PBEsol run on K3Na3Sb2O8 (#3) finished: density = 3.908 g/cm³, mean distance to the nearest neighbour = 2.173 Å, lattice constant a = 5.565 Å, lattice constant b = 7.210 Å, lattice constant c = 6.181 Å, β of the conventional cell = 107.2 °